[r2SCAN] Ca10As2S7 (P21/c): net spin moment = 0.0 μB/atom
[r2SCAN] ZnZr4Sn3Te4 (P-42m, tetragonal): net spin moment = 0.0 μB/atom
[r²SCAN+rVV10] Ba3Pd2Te (Pmmn, orthorhombic): net spin moment = 0.0 μB/atom
[r²SCAN+rVV10] Zr3Ti3W4Se17S3 (P3, trigonal): net spin moment = 0.0 μB/atom
[r²SCAN+rVV10] Tl2Al(BO3)3 (C2/c, monoclinic): net spin moment = 0.0 μB/atom
[PBE0] Cs2NaGaF6 (Fm-3m): net spin moment = 0.0 μB/atom
[r2SCAN] Hf3ZrC4 (R-3m): net spin moment = 0.0 μB/atom
[r2SCAN] Ti4GaC3Bi (R3m): net spin moment = 0.0 μB/atom
[r2SCAN] CsY4Th3As6Te2 (R-3m): net spin moment = 0.0 μB/atom
[r2SCAN] MgHfZrCN2 (P3m1, trigonal): net spin moment = 0.0 μB/atom
[r²SCANh] TlBa24N8F23 (Cm, monoclinic) (remark: the magnetic order is undecided): net spin moment = 0.0 μB/atom
[r²SCAN+rVV10] Li3Cd28VSe32 (R3m, rhombohedral): net spin moment = 0.0 μB/atom